Crystal, Symmetry, System, Functional, Remark, Result
β-Si3N4, -, "Si monovacancy, charge -3, spin 1/2, about Cs symmetry, nucleus: N with 2 Si at 1.62 Å, 3.04 Å from the atom with the most spin, mean of 2 alike", r²SCAN on HSE06 geometries, in a test radical the isotropic part was over 25% off the all-electron value, isotropic hyperfine parameter A_iso of ¹⁴N 5.91 MHz; ¹⁴N anisotropic hyperfine constant b (A∥ = a + 2b) 1.51 MHz
wurtzite GaN, P63mc, "Li on Ga's site, charge 0, spin 1, about Cs symmetry, nucleus: N with 3 Ga at 1.89 to 1.91 Å and 1 Li at 1.91 Å, 3.4 Å from the atom with the most spin, mean of 2 alike", r²SCAN on HSE06 geometries, in a test radical the isotropic part was over 25% off the all-electron value, isotropic hyperfine parameter A_iso of ¹⁴N 3.69 MHz; ¹⁴N anisotropic hyperfine constant b (A∥ = a + 2b) 1.94 MHz
2H-AlN, -, "C-vacancy pair (C(N)–V(N)), charge +3, spin 1/2, about Cs symmetry, nucleus: N with 4 Al at 1.88 to 1.92 Å, 3.08 Å from the atom with the most spin, mean of 2 alike", DD-PBE0 on HSE06 geometries, -, isotropic hyperfine parameter A_iso of ¹⁴N 6.11 MHz; ¹⁴N anisotropic hyperfine constant b (A∥ = a + 2b) 3.53 MHz; quadrupolar coupling constant C_Q for nitrogen-14 0.47 MHz; spin-up minus spin-down electron count in the atom's Voronoi cell 0.064 electrons